According to r²SCAN+rVV10//rev-vdW-DF2, the reaction AlH3(N(CH3)3)* → AlH3* + N(CH3)3* on Ir(111) precovered with 1.9 hfac per nm² (1.61 nm² cell, hfac: hexafluoroacetylacetonate) (remark: the same calculation in rev-vdW-DF2 missed its lab check on clean surfaces' barriers; it may split as it lands; the barrier may be too high, as the path starts above the reactants' lowest state; only an estimate, as no saddle converged; further bonds break past the saddle) has an E_a from the adsorbed reactant of 2.53 eV.

At the ωB97M-V//r²SCAN+rVV10 level, acetic acid adsorbed on bare Si(111), with adatoms and rest atoms (2×2) (molecular adsorption, coverage 0.65 nm⁻²) (remark: the same calculation in r2SCAN+rVV10 missed its lab check; at best metastable, as a reacted form is lower in r2SCAN+rVV10; a bond of the surface opens) shows an E_slab+ads − E_slab − E_ads,free of -1.05 eV.